Computed values

With DFT-r2SCAN, we obtain for substitutional Be on the Ge site at the GaAs/Ge(001) interface (sheet concentration of 0.78×10¹⁴ atoms/cm²) a segregation energy from bulk Ge of -0.66 eV.